First-principles data

compound; symmetry; method; dNN(Ti–Rh) [angstrom]; minimum Au–Au interatomic distance [angstrom]
AuRhTi; Cmcm; r²SCAN; 2.52; 2.77